First-principles data

According to r²SCAN+U+rVV10, monoclinic K₂Ni(CO₃)₂·4H₂O (P2₁/c, monoclinic) (300 K) has a κ_L of 1.5 W/(m·K), a phonon thermal conductivity of the isotopically pure crystal of 1.5 W/(m·K), a κ_ph with boundary scattering for 100 nm grains of 1.4 W/(m·K), a lattice thermal diffusivity α_L of 0.69 mm²/s and a heat-capacity-weighted mean anharmonic linewidth relative to frequency (%) of 3.8.

According to r²SCAN+rVV10, HAsTeO5 (P21/c) has an rms displacement of Te along the a axis at 298 K of 0.091 angstrom, an rms displacement of Te along the b axis at 298 K of 0.084 angstrom, an rms displacement of Te along c at 298 K of 0.087 angstrom, an rms displacement of O along the a axis at 298 K of 0.123 angstrom, an rms displacement of O along the b axis at 298 K of 0.116 angstrom and an rms displacement of O along c at 298 K of 0.113 angstrom.

According to HSE06, a Ni interstitial defect in a-O₆₆.₆₇Si₃₃.₃₃ (site-averaged) (remark: this method missed its lab check; a learned potential made the glass; HSE06 spreads holes too much in silica) has a vertical CTL (+1 → 0) vs. VBM of 7.04 eV and an E_C − E_t, vertical transition +1 → 0 of 0.46 eV.

At the HSE06 level, P on B's site in wurtzite BP (P63mc) shows a (2+/+) double donor level above the valence band of 0.81 eV, a (2+/+) double donor level below the conduction band of 0.90 eV, a (+/0) donor level above the valence band of 1.36 eV and a (+/0) donor level below the conduction band of 0.35 eV.

According to HSE06 with spin–orbit coupling, p-type carriers in monoclinic RbAuBr₄ (P2₁/c, monoclinic) has a 300 K Seebeck coefficient when doped to 1e+18 carriers per cubic centimeter of 723 uV/K, a 300 K Seebeck coefficient when doped to 1e+19 carriers per cubic centimeter of 525 uV/K, a 300 K Seebeck coefficient when doped to 1e+20 carriers per cubic centimeter of 329 uV/K and a 300 K Seebeck coefficient when doped to 1e+21 carriers per cubic centimeter of 144 uV/K.

According to r²SCAN, tetragonal Zr₂Ni₂IrPtAl₂ (P4̄m2, tetragonal) has a principal component of the electric field gradient at the iridium site of 0.71 ×10²¹ V/m² and an EFG asymmetry (Ir) of 0.77.

According to r²SCAN with HSE06 band edges, an O substitutional on F in triclinic Ba(AsF₆)F (P1̄, triclinic) (2i site at (0.13, 0.18, 0.58), under the growth conditions most favorable for the defect) has a formation energy ΔE_f with the Fermi level at the center of the bandgap of 1.50 eV.

At the r²SCAN with spin–orbit coupling level, rhombohedral Bi₃InSe₆ (R3m, rhombohedral) (remark: The undoped crystal's own electrons and holes change the coefficient by 10 μV/K or more up to 10¹⁸ per cm³ at 300 K, up to 10¹⁹ at 600 K and up to 10²⁰ at 900 K, and the second set's often at heavier doping and lower temperature too. Those values, of which some even have their sign reversed, hang on the gap, and on giving electrons and holes the same relaxation time. r2SCAN usually makes a gap too narrow. HSE06 gives these bands a gap of 0.29 eV) shows a S_c (undoped, 600 K) of 133 uV/K and a S_c (undoped, 900 K) of 172 uV/K.

At the r²SCAN+U level, triclinic CrVMoO₇ (P1̄, triclinic) (300 K) shows a median phonon mean free path for heat conduction of 8.5 nm and a median relaxation time of heat-carrying phonons of 3.9 ps.

According to GW (G₀W₀@HSE06), orthorhombic AgSbS (Pnma, orthorhombic) has a calculated smallest valence-to-conduction band separation at the same k-point of 1.17 eV, a calculated band-gap energy (incl. SOC) of 1.07 eV and a calculated direct gap E_g,dir with spin-orbit coupling included of 1.13 eV.

According to r²SCAN+U, orthorhombic Sr₃Ni₂O₅ (Immm, orthorhombic) has a polaron effective mass m*_p (electron) of 1.7 m_e.

At the r²SCAN level, SrAu2Zn2 (I4/mmm) shows an absolute value of the nuclear quadrupole coupling constant of gold of 176 MHz and a highest pure quadrupole resonance frequency of gold of 87.8 MHz.